Computed values

compound, space group, method, energy of formation [eV per atom]
Pb4I7Br, P3m1, r2SCAN+rVV10, -0.77
RbCuGa2Cl8, P-3, r2SCAN+rVV10, -1.46